First-principles data

Compound & Symmetry & Case & Theory & Computed bandgap [eV] \\
\hline
TiSeTe & P-3m1, no. 164 & - & HSE06+D3(BJ) & 0.0 \\
SnPt$_{2}$S$_{4}$Se$_{2}$ & P3m1, no. 156 & under uniaxial strain of +3% in the [1-100] direction, other dimensions fixed & HSE06+D3(BJ) & 0.7 \\
CaMg$_{5}$P$_{4}$ & P-3m1, no. 164 & biaxially strained by +2.4% in the (0001) plane, cell otherwise fixed & HSE06 & 1.8 \\
TiIrCdAl & F-43m, no. 216 & - & HSE06 & 0.6 \\
Pd$_{4}$AuSn & C2/m, no. 12 & -0.75% uniaxial deformation along [001] & HSE06 & 0.0 \\
Cu$_{2}$ZnAl$_{2}$Se$_{5}$ & Cm, no. 8 & - & HSE06 & 1.7 \\
ZrTa$_{2}$C$_{2}$ & Immm, no. 71 & - & HSE06 & 0.0 \\
Hf$_{2}$PtS$_{6}$ & P-3m1, no. 164 & under uniaxial strain of +2% in the [11-20] direction, other dimensions fixed & r²SCAN50+SOC & 3.9 \\
Cu$_{2}$Ag$_{5}$ & C2/m, no. 12 & fixed Pt$_{2}$Ag$_{5}$ cell & HSE06 & 0.0 \\
Sc$_{3}$GeTe$_{2}$ & Immm, no. 71 & - & HSE06 & 0.0 \\
InGaSeTe & P3m1, no. 156 & under biaxial strain of -0.5% in the (0001) plane & DD-r²SCANH+SOC & 1.0 \\
CaMgAu$_{2}$Sn & I-4m2, no. 119 & fixed SrMgAu$_{2}$Sn cell & HSE06 & 0.0 \\
AgAuZnGeSe$_{4}$ & I-4, no. 82 & - & HSE06 & 0.8 \\
orthorhombic CN2Nb2W & Amm2 & - & HSE12+SOC & 0.0 \\
Sn4Se7S & R3m & - & SCAN+rVV10 & 0.5 \\
monoclinic Al4GaInTe6 & Cm & - & LDA+SOC & 1.2 \\